Calculated properties

Task: estimate the r2SCAN result for Ge at the Σ13 (431)[-111] symmetric tilt grain boundary in bcc Mo (substituting for Mo 2.9 Å from the boundary plane, one solute atom per 1.01 nm²) (remark: this method missed its lab check).
Answer: segregation energy from substitutional solution in bulk molybdenum (negative when the solute is bound) -0.10 eV